1. amorphous In-Ga-Zn oxide (In:Ga:Zn = 2:2:1), 28 In atoms, defect-free, quenched sample 5: HSE06 on r²SCAN geometries (remark: such values missed their lab check, which had only other elements; a learned potential made the glass) mean absolute ¹¹⁵In quadrupolar coupling constant C_Q over all sites 201 MHz, magnitude of the ¹¹⁵In quadrupole coupling constant C_Q averaged over the 16 atoms with 5 O nearest neighbors 223 MHz, magnitude of the ¹¹⁵In quadrupole coupling constant C_Q averaged over the 12 atoms with 6 O nearest neighbors 172 MHz
2. rupture of the Si–O bond of Si(OSiH3)F2-OSiH3 (a molecular model of SiO2) by H2PO4⁻-assisted water attack in aqueous medium, 3 added explicit waters, c(etchant) = 1 mol/L, along the associative path: LC-ωPBE-D3(BJ)/SMD//B3LYP-D4 (remark: this method missed its lab check) ΔG of the reactant complex vs. separated reactants (25 °C) 22.2 kJ/mol, Gibbs energy of activation Δ‡G for TS1 measured from the isolated reactants (formation of the Si-O bond, 25 °C) 42.5 kJ/mol, free energy of intermediate 1 (adduct) at 25 °C with respect to the separated reactants 23.2 kJ/mol, ΔG(IM2) relative to isolated reactants (adduct, T = 25 °C) 14.8 kJ/mol, Gibbs energy ΔG at 25 °C of the third intermediate (an adduct) referenced to infinitely separated reactants 34.9 kJ/mol, ΔG(isolated reactants → Si–O cleavage TS4) at 25 °C 41.4 kJ/mol
3. Zr in place of Hf at the 180° domain wall on (100) in polar orthorhombic (Pca21) HfO2, with the tetragonal pattern kept and the polar layers in register, charge 0, defect at (0.5, 0, 0.5) of the non-polar parent's cell, one defect per 51 Å² of wall, wall moving with oxygen staying in its cation tetrahedron: r²SCAN on r²SCAN+rVV10 geometries (remark: not checked against measurements; depends on the cell's width) Eb of the pristine domain wall (same wall area) 0.321 eV
4. reaction RuF* → Ru* + F* on Ru(0001) precovered with 9.8 NH per nm², simulation cell of 1.02 nm² in the surface plane: RPBE//rev-vdW-DF2 (remark: the layer rearranges into a higher form than its reference, and a lower one may exist; the barrier may be too high, as the path starts above the reactants' lowest state) activation barrier for the back reaction starting from separately adsorbed products 0.77 eV
5. one adsorbed Ag atom on the bare (10-10) surface of AlN: rev-vdW-DF2 (remark: the same calculation in r2SCAN+rVV10 missed its lab check on metal adatoms) adsorption energy referenced to the isolated gas-phase atom (negative if bound) -1.438 eV
6. reaction Ni(iPr-dad)2(g) + Si2H6(g) → NiSi2(s) + iPr-dad(g) + CH3CHCH2(g) + CH2CCH2(g) + 2 HCN(g) + 5 H2(g), iPr-dad: 1,4-diisopropyl-1,4-diazabutadiene: optB88-vdW//rev-vdW-DF2 (remark: this method missed its lab check, putting depositions too far uphill) ΔE_rxn (electronic) 5.17 eV, thermodynamic driving force as ΔG of reaction at 200 °C, each gas at 1 bar -1.38 eV, thermodynamic driving force as ΔG of reaction at 300 °C, each gas at 1 bar -2.55 eV, thermodynamic driving force as ΔG of reaction at 400 °C, each gas at 1 bar -3.72 eV
7. HN(CH3)2* on Si-terminated Mo3Si(110): detailed balance with unit sticking on rev-vdW-DF2 (remark: this method missed its lab check on binding energies) log10 k_des (s⁻¹) at 200 °C 5.3, log10 k_des (s⁻¹) at 300 °C 7.4, log10 k_des (s⁻¹) at 400 °C 8.8
8. Ca and Ge co-doped wurtzite GaN (16.7% and 16.7% of cation sites, respectively), fully relaxed, single Ga32Ca8Ge8N48 SQS, single domain: r²SCAN+rVV10 clamped-ion contribution to the piezoelectric constant e33 -0.76 C/m², internal-strain term of e33 1.62 C/m², elastic constant C33 without internal-strain relaxation 390 GPa
9. ZB gallium arsenide, F_{As}: DFT (r2SCAN) Bader charge on F for defect charge state q = +2 -0.79 e, Bader charge on F for defect charge state q = 0 -0.83 e
10. β-Si3N4(0001) with 6.0 OH/nm² and 6.0 NH/nm², reaction Ru(tmm)(CO)3 → Ru(tmm)(CO)2* + CO (Ru(tmm)(CO)3 = tricarbonyl(trimethylenemethane)ruthenium) at a full inhibitor layer of bis(dimethylamino)dimethylsilane (bound by SiMe2(NMe2)2 + H* → SiC4H12N* + C2H7N; 2.0 per nm²), less one molecule per cell,, lateral cell area: 1.50 nm²: r²SCAN+rVV10 (remark: the reference layer relaxed to a lower form; the slab has a lower form) dTS(Ru–O), reacting atoms 2.67 Å, dTS(Ru–C), reacting atoms 2.76 Å
11. dissociative electron attachment to gas-phase TaBr4 yielding Br⁻ and TaBr3: r²SCAN-D4//ωB97X-D3(BJ) (remark: not checked against measurements; a ground state's spin is unsure) 0 K thermochemical limit for the reaction 0.59 eV
12. bare W(110), reaction [CH3O3S]* + HfCl4 → Cl* + [CH3O3S]HfCl3* at a full inhibitor layer of methanesulfonic acid (bound by MeSO3H → CH3SO3* + ½ H2; 6.1 per nm²), less one molecule per cell,, 1.48 nm² cell, gas at 10 Pa: transition-state theory on r²SCAN+rVV10 (remark: not checked against measurements; an unconfirmed saddle; the product can fall back, so it assumes a further step that takes 1 s; with estimated vibrations) log10(net TOF / s⁻¹) at 150 °C, without competing reactions -8.1, log10(net TOF / s⁻¹) at 250 °C, without competing reactions -8.8, log10(net TOF / s⁻¹) at 350 °C, without competing reactions -9.6
13. an isolated pair of neutral Sr and I atoms, lowest electronic state found, spin-unrestricted: scalar-relativistic MP2 (remark: unlike r2SCAN's) excess of α over β electrons at an interatomic distance of 1.4 Å 1
14. SiI3* on Si-terminated Mo5Si3(110): r²SCAN+rVV10//rev-vdW-DF2 (remark: the same calculation in rev-vdW-DF2 missed its lab check; some starts fell apart, so it may be short-lived) E_f [HI(g)/SiH4(g)/H2(g) reference] -3.65 eV
15. amorphous In-Ga-Zn oxide (In:Ga:Zn = 2:3:1), Ga atom (bonded to 4 O; 2.38 Å from the defect) at interstitial H (charge -1; as a hydroxyl; nearest metals Ga at 2.4 Å, In at 2.6 Å, Ga at 2.6 Å, In at 3.0 Å and Zn at 3.1 Å): DFT (r2SCAN) (remark: such values missed their lab check; a learned potential made the glass; metals trap two of the electrons, and in HSE06 such forms are almost never as stable as charge +1) ⁷¹Ga quadrupole coupling C_Q (eQV_zz/h) 21.4 MHz, asymmetry parameter of the nuclear quadrupole interaction 0.88
16. low-density amorphous structure of InGaZnO4 at 5.24 grams per cubic centimetre, O atom (bonded to 2 In, 1 Ga and 1 Zn; 2.93 Å from the defect) at interstitial H (charge -1; as H on metal; nearest metals Ga at 1.6 Å, Zn at 1.8 Å, Ga at 3.0 Å, Zn at 3.2 Å and Ga at 3.3 Å): HSE06 on r²SCAN geometries (remark: such values missed their lab check; a learned potential made the glass; usually not the lowest form at this charge) electric quadrupole coupling constant C_Q of the O-17 nucleus -3.19 MHz